DFT results

- wurtzite AlN with 8.33% La on the cation sublattice, (0001) thin film under +2% biaxial strain, one quasirandom Al44La4N48 supercell: DFT-PBEsol (remark: not checked against measurements) ε⊥(0) relative to c at fixed strain 10.42, ε∥(0) for E ∥ c at fixed strain 12.69
- B + Ta system (two neutral atoms in free space), lowest-energy electronic solution found, vs. two non-interacting atoms: scalar-relativistic MP2 (remark: not checked against measurements) interatomic potential at 0.5 Å 566.8 eV, interatomic potential at 0.6 Å 317.5 eV
- gaseous GeMeCl2, name: dichloro(methyl)germanium: ωB97X-D3(BJ) net Hirshfeld charge on the Ge atom 0.35 e, Hirshfeld (stockholder) charge of the coordinated methyl group -0.02 e, Hirshfeld partial charge on each chlorine atom -0.17 e, unpaired spin population on germanium from Hirshfeld analysis 0.64, Hirshfeld spin population ρs(CH₃) 0.15, Hirshfeld ρs per Cl atom 0.11
- electron-impact fragmentation of AlCl3(AsH3) gas into the anion AlCl3⁻ and the cation AsH3⁺: PBE0-D3(BJ)//ωB97X-D3(BJ) (remark: not checked against measurements) thermodynamic threshold (T = 0 K) 8.96 eV
- monoclinic ZrO2 (P21/c), interstitial H next to interstitial H, charge -1, spin 1/2, about C1 symmetry, nucleus: Zr with 7 O at 2.04 to 2.31 Å, 4.01 Å from the atom with the most spin: PBEsol on HSE06 geometries (remark: hardly checked against measurements for such a metal; this charge is never the stable one; much of the isotropic part may be the PAW potential's error; the isotropic part is numerically unsure by about 3 MHz; the orbital term is left out, and may be large; the isotropic part lacks core polarization) isotropic component of the ⁹¹Zr hyperfine tensor 5.13 MHz
- H/O/TiN(111) with a full O layer on the next-layer N sites and an H:O ratio of 1:3, H sitting on O, reaction Mo(cht)(CO)3 → Mo(cht)(CO)2* + CO (Mo(cht)(CO)3 = tricarbonyl(cycloheptatriene)molybdenum), supercell area of 0.93 nm²: optB88-vdW//r²SCAN+rVV10 (remark: not checked against measurements) ΔE_rxn (separated reactants → adsorbed products) 0.18 eV, net reaction energy with reactants and products at infinite separation 0.55 eV, desorption energy of the gaseous by-product 0.37 eV
- aqueous [Ta(C10H12N2O8)(OH)(H2O)], square antiprismatic, singlet, ligand bound by 2 amine N and 4 carboxyl O; ligand, in any protonation state: ethylenediaminetetraacetate: ωB97M-V/SMD//B3LYP-D4 with no outer waters net atomic charge of tantalum from intrinsic atomic orbitals 1.95 e, intrinsic atomic orbital charge on the ethylenediaminetetraacetate ligand -1.78 e, q_IAO(H2O ligand) 0.20 e, net IAO charge on coordinated hydroxide -0.38 e, IAO partial charge of the most positively charged hydrogen atom 0.441 e
- CH3CHO adsorbed on Al/Rh-terminated RhAl(110): RPBE//rev-vdW-DF2 (remark: the same calculation in rev-vdW-DF2 missed its lab check) ΔE_ads (negative for stable adsorption) -0.09 eV, formation energy referenced to gas-phase CH4, H2O and H2 2.61 eV
- first intermediate in the aqueous cleavage of the Si-Si bond of SiH3-SiH3 (a cluster model of silicon) by water (helped by ethylenediamine), 3 further explicit waters, etchant at 1 mol/L, associative path; at this point: adduct: ωB97M-V/SMD//B3LYP-D4 WBI(Si–Si_leaving) 0.96, IAO charge on the central Si atom 0.56 e, IAO partial charge of the leaving silicon atom 0.30 e, Wiberg bond index of the newly formed Si–O bond 0.36
- amorphous SiO2 (densified), one NO molecule, deepest energy well in a single cell, centered 2.96 Å from the closest atom of the undisturbed matrix, with a closest contact of 2.88 Å between N and O: PBE0-D3(BJ) on r²SCAN+rVV10 geometries (remark: not checked against measurements; the glass is a bond-switching model; the search can miss sites where the gas takes an electron or reacts) E(host + dissolved gas) − E(host) − E(free gas) -0.24 eV
- O interstitial defect in a low-density amorphous InGaZnO4 network (5.53 g cm⁻³), at a site where it rests at charge 0 as a peroxide ion, with O bonded to Zn at 2.00 Å, In at 2.12 Å, Zn at 2.35 Å, In at 2.64 Å, and O bonded to In at 2.09 Å: HSE06 (relaxed in HSE06) (remark: a learned potential made the glass; not checked against measurements, and a related check on crystals missed; one site in one model) U_eff -0.45 eV
- Ru(10-10) surface of hcp Ru with one chemisorbed Ti atom per cell, cleaved so that the top layer lies 0.78 Å above the next layer, surface cell of 92 Å²: PBEsol + Boltzmann transport (remark: the same calculation in r2SCAN missed its lab check) 1 - p (0 for a specular surface) 0.695, Δρ·d per surface, thick-film limit, averaged over current directions 4.71 μΩ cm nm, (ρ_film − ρ0)·t/2 for a thick film with two identical surfaces, j ∥ [1-210] 5.99 μΩ cm nm, (ρ_film − ρ0)·t/2 for a thick film with two identical surfaces, j ∥ [0001] 3.43 μΩ cm nm, non-specular (diffuse) scattering cross section per defect 23.1 Å², ρt (defective) − ρt (clean), scaled to an areal defect density of 1 nm⁻² 1.57 μΩ cm nm
- gas-phase dissociation AlMe2(acac)⁻ → AlMe(acac) + CH3⁻, acac: acetylacetonato: ωB97M-V//ωB97X-D3(BJ) (remark: not checked against measurements) dissociation energy (T = 0 K) 4.49 eV
- adsorbed Ag cluster of size n = 3 on Cu(111), without surface reaction: DFT-PBEsol (remark: the same calculation in r2SCAN+rVV10 missed its lab check) energy of the heaped or upright form less the flat-lying form 0.95 eV
- amorphous mixed oxide of indium, gallium and zinc in the atomic proportions 1:3:6, Ga atom (with a share of the trapped electrons; neighbours O at 1.97, 1.97 and 1.98 Å; H at 1.88 Å; nearest metal Zn at 2.37 Å; 1.82 Å from the defect) at an O vacancy holding one H (charge -1; as H on metal; the missing O was bonded to 2 Ga and 1 Zn; nearest metals Ga at 1.8 Å, Zn at 2.0 Å, Ga at 2.4 Å, Zn at 2.5 Å and Zn at 3.1 Å): r²SCAN ΔSCF (remark: not checked against measurements; a learned potential made the glass; it may ionize in a larger cell; metals trap two of the electrons, and in HSE06 such forms are almost never as stable as charge +1; without the cell's charged background, about 0.2 eV higher per unit of positive charge) ΔEB(Ga 2p) with respect to the pristine-film Ga average -0.80 eV
- monoclinic hafnium oxide (P2_1/c), oxygen–oxygen complex (O_{i}–O_{i}), most stable configuration of each charge state: DFT-HSE06 (remark: the supercell may bias an open shell's anisotropy; not checked against measurements) biaxial strain coefficient of the formation energy ((001) plane, tensile strain positive) in charge state +1, Fermi energy at the valence-band maximum -100 meV/%, strain derivative of the defect formation energy under uniaxial tension along [100], charge state +1, Fermi level at the VBM -8 meV/%